We ran r2SCAN+rVV10 on the cadmium arsenide CdAs₂ in I4₁22 and found that its reaction energy for release of solid Cd is 0.39 eV per Cd atom.